Simulation summary

| Formula | Symmetry | Method | Remark | ΔH$_{mix}$ relative to SrCaSn (Pnma) and SrCaGe (Pnma) [meV/atom] |
|---|---|---|---|---|
| Sr$_{4}$Ca$_{4}$SnGe$_{3}$ | No. 6 | RPBE+D3 | doubtful: it includes the strain energy of another functional's geometry | 5.289 |